According to HSE06, LiCrO2 in Pnma has a theoretical E_g (direct) of 4.78 eV.